Simulation summary

Within HSEsol, an Al₅Ni₄Co(100) slab (space group C2/m) (11.7 Å film) is found to have a density of states within about 0.2 eV of the Fermi level of 0.358 states/eV per atom. SnPt₄Ge₃Se₄ (space group P1) was studied in r2SCAN0 (remark: doubtful: it includes the strain energy of another functional's geometry), where its energy of mixing from PtSnSe and PtGeSe in the Pca21 structure equals 18.43 meV/atom. The (010) surface of Sr2IrAuIn4 (space group Amm2) (11.2 Å film) was studied in DFT-PBEsol, where its computed band gap equals 0.0 eV. A neutral Al-site vacancy in AlGaBN₃ (space group P2₁) (36-atom cell, from the pure elements) was studied in DFT-HSE06 (remark: doubtful: it includes the strain energy of another functional's geometry), where its formation energy equals 8.4 eV. Ge3SiO8 (space group P2/m) was studied in MACE-MPA-0+D3(BJ) (machine-learned potential), where its formation energy equals -2.1 eV/atom. AgPtMn₂ (space group F222) was studied in DFT-r2SCAN, where its bulk modulus equals 126 GPa. PtCo₃Ti₄ (space group C2/m) was studied in DFT-PBEsol, where its computed band gap equals 0.0 eV. Within DFT-PBEsol, a neutral Ge-site vacancy in GaMn₄Ge₃ (space group R3) (32-atom cell, from the pure elements) is found to have a formation energy of 2.7 eV.